Formula & System & Method & Remark & Result \\
\hline
C$_{2}$H$_{2}$ on Rh(100) & - & RPBE//rev-vdW-DF2 & the same calculation in rev-vdW-DF2 missed its lab check & binding energy to the surface (negative if bound) -2.56 eV; formation energy referenced to gas-phase CH$_{4}$ and H$_{2}$ 1.98 eV \\
MoOI adsorbed on the Si-terminated Mo$_{5}$Si$_{3}$(110) surface & - & optB88-vdW//rev-vdW-DF2 & the same calculation in rev-vdW-DF2 missed its lab check & binding energy to the surface (negative if bound) -5.34 eV; formation energy ΔE$_{f}$ with respect to solid molybdenum and gaseous HI, H$_{2}$O and H$_{2}$ -2.18 eV \\
Al centre with 3 CH$_{3}$CH(CH$_{2}$)CH$_{3}$ groups adsorbed at the Al/Ru-terminated (110) face of RuAl & - & rev-vdW-DF2 & this method missed its lab check & binding energy to the surface (negative if bound) -2.67 eV; E$_{form}$ (ref. Al(s), CH$_{4}$(g), H$_{2}$(g)) 5.14 eV \\
adsorbed BF$_{3}$ on a fluorinated monoclinic ZrO$_{2}$ (-111) surface carrying 18.0 F atoms per nm² & undissociated, 0.75 molecules/nm² & HSE06-D3//r2SCAN+rVV10 & not checked against measurements; the surface is metastable, as it has a lower form; a bond of the surface opens & ΔE$_{ads}$ (negative means binding) -0.55 eV \\
ZrCl4 adsorbed on α-cristobalite SiO2(101) with 4.9 Cl per nm² & coverage 0.61 per nm², intact & RPBE-D3//r2SCAN+rVV10 & not checked against measurements & ΔE$_{ads}$ (negative means binding) -0.26 eV \\
ZrCl4 adsorbed on bare Ge(111), with adatoms and rest atoms (2×2) & coverage 0.60 per nm², intact & r2SCAN+rVV10 & this method missed its lab check & ΔE$_{ads}$ (negative means binding) -1.02 eV \\
NH$_{2}$ adsorbed on the bare W$_{2}$N(001) surface (tetragonal, β-Mo$_{2}$N structure) & undissociated, 0.68 molecules/nm² & rev-vdW-DF2 & the same calculation in r2SCAN+rVV10 missed its lab check; the surface is metastable, as it has a lower form & ΔE$_{ads}$ (negative means binding) -3.89 eV \\
N$_{2}$O at the clean hexagonal La$_{2}$O$_{3}$(0001) surface & undissociated, 0.83 molecules/nm² & ωB97M-V//r2SCAN+rVV10 & - & ΔE$_{ads}$ (negative means binding) -0.35 eV \\
atomic N adsorbed on bare 4H-SiC(11-20) & at an adsorbate coverage of 0.93 per square nanometre & RPBE-D3//r2SCAN+rVV10 & the same calculation in r2SCAN+rVV10 missed its lab check; a bond of the surface opens & ΔE$_{ads}$ (negative means binding) -4.39 eV; adsorption energy E$_{ads}$, with ½ E(N$_{2}$) as the adsorbate reference 0.67 eV \\
ethyl mercaptan (C2H5SH) on a bare (100)-oriented NiO substrate & undissociated, 0.73 molecules/nm² & HSE06-D3//r2SCAN+rVV10 & not checked against measurements; no Hubbard U & ΔE$_{ads}$ (negative means binding) -0.91 eV \\
N$_{2}$H$_{4}$ adsorbed on NH-precovered Ir(211) with 9.1 NH per nm² & 1.09 nm² surface supercell & r2SCAN+rVV10//rev-vdW-DF2 & the same calculation in rev-vdW-DF2 missed its lab check on clean surfaces & binding energy to the surface (negative if bound) -1.50 eV; E$_{ads}$ − E$_{ads}$(clean surface), positive if weaker 0.84 eV \\
adsorbed SiH$_{2}$Cl$_{2}$ on tetragonal WSi$_{2}$(112) (Si termination, 12.9 O/nm² preadsorbed) & 1.24 nm² surface supercell & optB88-vdW//rev-vdW-DF2 & the same calculation in rev-vdW-DF2 missed its lab check on clean surfaces; the surface itself rearranges; may include a further rebuilding of the surface & binding energy to the surface (negative if bound) -0.65 eV; E$_{ads}$ − E$_{ads}$(clean surface), positive if weaker -0.19 eV \\